According to MS1, In substituting for Pd (next to 3 Ga and 6 La) in LaPdGa [P-62m] (16.7% In) has an average DOS within approximately ±0.4 eV of the Fermi level of 0.616 states/eV per atom. According to LDA, Br substituting for B in AlB2-type VB2 [P6/mmm] (1 in 16) has an average DOS within approximately ±0.4 eV of the Fermi level of 0.491 states/eV per atom. According to HSE, a neutral Rh antisite on the Nb site in tetragonal niobium rhodium silicide (NbRh5Si) [P4/mmm, no. 123] (28-site supercell) has an average DOS within approximately ±0.4 eV of the Fermi level of 0.618 states/eV per atom. At the optB88-vdW level, a neutral Pd vacancy in Pd2Ag5 [C2/m] (28-atom cell) shows an average DOS within approximately ±0.4 eV of the Fermi level of 0.282 states/eV per atom.